DFT results

isolated Cu atom adsorbed at the B-type ledge of Os(0001) (triangular microfacet geometry) | transition-state theory on PBEsol with r2SCAN+rVV10's prefactor (remark: the same calculation in r2SCAN+rVV10 missed its lab check on barriers; only a scale, as the barrier is under 3 kT) | hop frequency per pathway on the terrace at 400 °C 1.2e+11 s⁻¹
fluorinated (110)-oriented rutile SnO₂ with a surface fluorine concentration of 9.3 atoms nm⁻², top Sn atom (originally bonded to 5 O and 1 F) carrying 3 CF3COO (the surface has 3 F fewer), 1.29 nm² cell | r2SCAN+rVV10 (remark: a state may be metastable; sensitive to the slab's thickness) | net Bader charge on the Sn atom 2.59 e | total net charge on the ligands (Bader) -1.97 e | outward displacement of the Sn atom 0.86 Å | shortest tin–surface bond length 2.18 Å | Nb(Sn–surface), remaining 4
bare m-HfO₂(-111) surface, F atom (in F4Ta; bonded to Ta; one of 2 alike) of reacted TaF5 (split into F4Ta (on Hf and O) and F (on Hf)), coverage 0.76 per nm² | HSE06 ΔSCF on r2SCAN+rVV10 geometries (remark: not checked against measurements; other products may be lower) | F 1s chemical shift referenced to gas-phase TaF₅, mean of 5 F bonded to Ta -3.16 eV
Zr(CH₃O)(CH₃)* dissociation to Zr(CH₃O)* and CH₃* on the Si termination of ZrSi₂(021) (c < a < b setting) | harmonic transition-state theory on r2SCAN+rVV10//rev-vdW-DF2 (remark: the same calculation in rev-vdW-DF2 missed its lab check on barriers) | 200 °C forward rate constant, log10(k/s⁻¹) 9.7 | 300 °C forward rate constant, log10(k/s⁻¹) 10.3 | 400 °C forward rate constant, log10(k/s⁻¹) 10.7 | log10 of the site-normalized backward rate constant in s⁻¹ at unit coverages, 300 °C 3.1